Computed values

rev-vdW-DF2 gives HI adsorbed on Ir(111) precovered with 7.8 Cl per nm² (1.03 nm² cell) (remark: the layer rearranges into a higher form than its reference, and a lower one may exist; the search may have missed a lower arrangement of the layer) a d_min(I–Ir), adsorbate I to surface Ir of 2.72 angstrom and an internal I-H bond length of the adsorbate of 1.66 angstrom.